[RPBE//rev-vdW-DF2] the reaction CH3CH2OH* → CH3CH2O* + H* on Ru(0001) precovered with 1.3 hfac per nm², 1.59 nm² cell, hfac: hexafluoroacetylacetonate (remark: the barrier may be too high, as the path starts above the reactants' lowest state; any barrier to entering the layer is left out): energy of the transition state relative to the gas-phase reactant = 0.95 eV
[r2SCAN+rVV10//rev-vdW-DF2] reaction Rh(cod)(Cp)* → Rh(cyclo[CCHCHCHCH])(cod)* + H* on Rh(211) precovered with 7.3 CO per nm², 1.78 nm² cell, cod: 1,5-cyclooctadiene (remark: the same calculation in rev-vdW-DF2 missed its lab check on clean surfaces' barriers; the slab's lower magnetic state isn't used): energy of the transition state relative to the gas-phase reactant = -1.62 eV, energy of the transition state less that on the clean surface, both relative to the gas = 1.77 eV
[RPBE//rev-vdW-DF2] decomposition of surface-bound MoCl4 to surface-bound MoCl3 and Cl on Mo(321) with 12.6 coadsorbed NH per nm², surface cell area 1.11 nm² (remark: any barrier to entering the layer is left out): energy of the transition state relative to the gas-phase reactant = -1.74 eV
[RPBE//rev-vdW-DF2] the reaction Ir(EtCp)(cod)* → Ir(cyclo[C(CHCH3)CHCHCHCH])(cod)* + H* on Ir(211) precovered with 7.7 CO per nm², 1.82 nm² cell, cod: 1,5-cyclooctadiene (remark: any barrier to entering the layer is left out): energy of the transition state relative to the gas-phase reactant = 1.94 eV
[RPBE//rev-vdW-DF2] reaction Si2Cl6* → 2 SiCl3* on Si-terminated IrSi(011) (axes b < a < c) precovered with 7.6 Cl per nm², surface cell area 1.57 nm² (remark: the layer rearranges into a higher form than its reference, and a lower one may exist; only an estimate, as no saddle converged): energy of the transition state relative to the gas-phase reactant = 6.09 eV
[rev-vdW-DF2] reaction SiH3N(CH3)2* → N(CH3)2* + SiH3* on Ni/Si-terminated NiSi(111) precovered with 3.5 N(CH3)2 per nm², surface cell area 1.16 nm² (remark: this method missed its lab check on clean surfaces' barriers; the barrier may be far too high, as the path may not begin at the reactant's lowest pose; the layer rearranges into a higher form than its reference, and a lower one may exist; getting through the layer probably has a higher barrier): energy of the transition state relative to the gas-phase reactant = 0.38 eV
[r2SCAN+rVV10//rev-vdW-DF2] SiH2I2* → SiHI2* + H* on Br-precovered, Si-terminated tetragonal MoSi2(112) (6.5 Br/nm²), surface cell area 1.24 nm² (remark: the same calculation in rev-vdW-DF2 missed its lab check on clean surfaces' barriers; the layer has a lower arrangement that the search missed; the surface itself rearranges; the layer rearranges into a higher form than its reference, and a lower one may exist): energy of the transition state relative to the gas-phase reactant = 1.01 eV
[RPBE//rev-vdW-DF2] TiF4* → TiF3* + F* on the Al-terminated Al3Ti(110) surface with 7.1 CH3/nm² preadsorbed, surface cell area 1.4 nm² (remark: the layer has a lower arrangement that the search missed; counts from the reactant's rearranged layer; the top may be too high, as its layer is in a higher form than the reactant's; the search may have missed a lower arrangement of the layer; the layer is metastable): energy of the transition state relative to the gas-phase reactant = 1.55 eV, energy of the transition state less that on the clean surface, both relative to the gas = 1.85 eV
[RPBE//rev-vdW-DF2] decomposition of surface-bound Si2Cl6 to surface-bound SiCl2SiCl3 and Cl on Si-terminated Mo3Si(110) bearing an Cl precoverage of 7.4 per nm², surface cell area 1.35 nm² (remark: the barrier may be too high, as the path starts above the reactants' lowest state; the layer rearranges into a higher form than its reference, and a lower one may exist): energy of the transition state relative to the gas-phase reactant = 4.01 eV
[optB88-vdW//rev-vdW-DF2] Cl transfer from adsorbed SiH2Cl2 to the surface, leaving adsorbed SiH2Cl, on Si-terminated C54-TiSi2(111) already bearing 4.4 CH3CH(CH3)O per square nanometer, surface cell area 1.36 nm² (remark: the same calculation in rev-vdW-DF2 missed its lab check on clean surfaces' barriers; the layer has a lower arrangement that the search missed; the surface itself rearranges; counts from the reactant's rearranged layer; the top may be too high, as its layer is in a higher form than the reactant's; the search may have missed a lower arrangement of the layer; getting through the layer probably has a higher barrier): energy of the transition state relative to the gas-phase reactant = 0.97 eV
[rev-vdW-DF2] reaction AlI3* → AlI2* + I* on Al/Sc-terminated Al3Sc(111) precovered with 2.5 (MeCp) per nm², surface cell area 2.03 nm² (remark: this method missed its lab check on clean surfaces' barriers; the surface itself rearranges; may include a further rebuilding of the surface): energy of the transition state relative to the gas-phase reactant = -1.54 eV
[r2SCAN+rVV10//rev-vdW-DF2] SiH3Cl* → SiH3* + Cl* on the Si-terminated NiSi2(111) surface with 7.8 CO/nm² preadsorbed, surface cell area 1.15 nm² (remark: the same calculation in rev-vdW-DF2 missed its lab check on clean surfaces' barriers; the layer has a lower arrangement that the search missed; the surface itself rearranges; counts from the reactant's rearranged layer; the top may be too high, as its layer is in a higher form than the reactant's; the layer is metastable): energy of the transition state relative to the gas-phase reactant = 0.92 eV